Simulation summary

optB86b-vdW on r2SCAN geometries predicts that Nb in solid solution in ruthenium monosilicide (RuSi) (space group No. 221) (rich limits set by the pure elements or spontaneous vacancies, ignoring other compounds) (remark: the same calculation in r2SCAN missed its lab check; may not be converged with the cell's size; this route is in doubt) has a Q (V_Ru mechanism, equilibrium, Ru-rich, from the most stable site) of 4.81 eV, an equilibrium E_a for Si-vacancy-assisted diffusion from the ground-state site, Ru-rich of 3.50 eV, an equilibrium E_a for Ru-vacancy-assisted diffusion from the ground-state site, Si-rich of 3.94 eV and a Q (V_Si mechanism, equilibrium, Si-rich, from the most stable site) of 5.04 eV.